[ωB97M-V//ωB97X-D3(BJ)] gas-phase dissociation i-C3F7I → CF3CFICF2 + F, parent molecule: heptafluoro-2-iodopropane (remark: not checked against measurements): bond dissociation energy (BDE) at 0 K = 5.20 eV
[r2SCAN-D4//ωB97X-D3(BJ)] reaction Mo(C2H4)(CO)2(g) → Mo(C2H4)(CO)(g) + CO(g) (remark: not checked against measurements; a ground state's spin is unsure): bond dissociation energy (BDE) at 0 K = 2.29 eV
[ωB97M-V//ωB97X-D3(BJ)] unimolecular decomposition of CFClI2(g) to CFClI(g) and I(g) (remark: not checked against measurements): bond dissociation energy (BDE) at 0 K = 1.79 eV
[B2GP-PLYP-D3(BJ)//ωB97X-D3(BJ)] reaction Si(SiH3)2(g) → Si(SiH3)(g) + SiH3(g) (remark: not checked against measurements): bond dissociation energy (BDE) at 0 K = 2.64 eV
[PBE0-D3(BJ)//ωB97X-D3(BJ)] the gas-phase dissociation Ru(allyl)Br(CO)2 → Ru(allyl)Br(CO) + CO (remark: not checked against measurements): bond dissociation energy (BDE) at 0 K = 1.31 eV
[ωB97M-V//ωB97X-D3(BJ)] the gas-phase dissociation Hf(MeCp)(NMe2)3 → Hf(MeCp)(NMe2)2 + NMe2 (remark: not checked against measurements): bond dissociation energy (BDE) at 0 K = 3.93 eV
[CCSD(T)//ωB97X-D3(BJ)] the gas-phase dissociation ZnMe(SH) → ZnMe + SH (remark: not checked against measurements): bond dissociation energy (BDE) at 0 K = 3.78 eV
[r2SCAN-D4//ωB97X-D3(BJ)] unimolecular decomposition of MoF2(OH)(g) to MoF(OH)(g) and F(g) (remark: not checked against measurements): bond dissociation energy (BDE) at 0 K = 5.54 eV
[r2SCAN-D4//ωB97X-D3(BJ)] the gas-phase dissociation SiF3(dmae) → SiF3 + dmae, dmae: 2-dimethylaminoethoxo (remark: not checked against measurements): bond dissociation energy (BDE) at 0 K = 5.08 eV
[ωB97M-V//ωB97X-D3(BJ)] gas-phase dissociation InCl(OiPr) → InCl + OiPr (remark: not checked against measurements): bond dissociation energy (BDE) at 0 K = 1.12 eV
[ωB97M-V//ωB97X-D3(BJ)] the gas-phase dissociation GaMe(SMe) → GaMe + SMe (remark: not checked against measurements): bond dissociation energy (BDE) at 0 K = 1.74 eV
[B2GP-PLYP-D3(BJ)//ωB97X-D3(BJ)] the gas-phase dissociation SiF3(NiPr2) → SiF3 + NiPr2 (remark: not checked against measurements): bond dissociation energy (BDE) at 0 K = 4.49 eV
[ωB97M-V//ωB97X-D3(BJ)] gas-phase dissociation SiMe3(dmae) → SiMe3 + dmae, dmae: 2-dimethylaminoethoxo (remark: not checked against measurements): bond dissociation energy (BDE) at 0 K = 5.10 eV
[PBE0-D3(BJ)//ωB97X-D3(BJ)] reaction MoO(OH)(g) → MoO(g) + OH(g) (remark: not checked against measurements): bond dissociation energy (BDE) at 0 K = 4.82 eV
[B2GP-PLYP-D3(BJ)//ωB97X-D3(BJ)] the gas-phase dissociation TiH4 → TiH3 + H (remark: not checked against measurements): bond dissociation energy (BDE) at 0 K = 2.27 eV
[B2GP-PLYP-D3(BJ)//ωB97X-D3(BJ)] unimolecular decomposition of YCl2(g) to YCl(g) and Cl(g) (remark: not checked against measurements): bond dissociation energy (BDE) at 0 K = 4.94 eV
[ωB97M-V//ωB97X-D3(BJ)] unimolecular decomposition of SiCl2BrI(g) to SiCl2I(g) and Br(g) (remark: not checked against measurements): bond dissociation energy (BDE) at 0 K = 3.78 eV
[ωB97M-V//ωB97X-D3(BJ)] gas-phase dissociation SnCl2(py) → SnCl2 + pyridine, py: pyridine (remark: not checked against measurements): bond dissociation energy (BDE) at 0 K = 1.01 eV
[PBE0-D3(BJ)//ωB97X-D3(BJ)] unimolecular decomposition of PCl2(g) to PCl(g) and Cl(g) (remark: not checked against measurements): bond dissociation energy (BDE) at 0 K = 3.37 eV
[r2SCAN-D4//ωB97X-D3(BJ)] unimolecular decomposition of AsO(OH)(g) to As(OH)(g) and O(g) (remark: not checked against measurements): bond dissociation energy (BDE) at 0 K = 5.61 eV
[ωB97M-V//ωB97X-D3(BJ)] gas-phase dissociation AlMe(iPr) → Al(iPr) + CH3 (remark: not checked against measurements): bond dissociation energy (BDE) at 0 K = 1.80 eV
[ωB97M-V//ωB97X-D3(BJ)] the gas-phase dissociation WCpH → WCp + H (remark: not checked against measurements; a ground state's spin is unsure; a structure keeps a stray imaginary mode): bond dissociation energy (BDE) at 0 K = 3.63 eV
[PBE0-D3(BJ)//ωB97X-D3(BJ)] the gas-phase dissociation ZnH(NH2) → Zn(NH2) + H (remark: not checked against measurements): bond dissociation energy (BDE) at 0 K = 3.33 eV
[ωB97M-V//ωB97X-D3(BJ)] reaction GeO(OH)(g) → GeO(g) + OH(g) (remark: not checked against measurements): bond dissociation energy (BDE) at 0 K = 1.61 eV
[B2GP-PLYP-D3(BJ)//ωB97X-D3(BJ)] the gas-phase dissociation SnOF → SnF + O (remark: not checked against measurements): bond dissociation energy (BDE) at 0 K = 3.36 eV
[r2SCAN-D4//ωB97X-D3(BJ)] gas-phase dissociation MoCl5(NHtBu) → MoCl5 + NHtBu (remark: not checked against measurements; the neutral has a lower form): bond dissociation energy (BDE) at 0 K = 1.49 eV
[B2GP-PLYP-D3(BJ)//ωB97X-D3(BJ)] gas-phase dissociation AlMe2(GeH3) → AlMe(GeH3) + CH3 (remark: not checked against measurements): bond dissociation energy (BDE) at 0 K = 3.37 eV
[PBE0-D3(BJ)//ωB97X-D3(BJ)] unimolecular decomposition of IrOBr2(g) to IrBr2(g) and O(g) (remark: not checked against measurements): bond dissociation energy (BDE) at 0 K = 4.27 eV
[r2SCAN-D4//ωB97X-D3(BJ)] reaction Bi(OH)2(g) → Bi(OH)(g) + OH(g) (remark: not checked against measurements): bond dissociation energy (BDE) at 0 K = 2.69 eV
[B2GP-PLYP-D3(BJ)//ωB97X-D3(BJ)] unimolecular decomposition of SiBrI(g) to SiI(g) and Br(g) (remark: not checked against measurements): bond dissociation energy (BDE) at 0 K = 3.57 eV
[PBE0-D3(BJ)//ωB97X-D3(BJ)] reaction W(CO)2(N2)(g) → W(CO)(N2)(g) + CO(g) (remark: not checked against measurements; a ground state's spin is unsure): bond dissociation energy (BDE) at 0 K = 2.83 eV
[r2SCAN-D4//ωB97X-D3(BJ)] the gas-phase dissociation WCl5(OiPr) → WCl5 + OiPr (remark: not checked against measurements): bond dissociation energy (BDE) at 0 K = 3.08 eV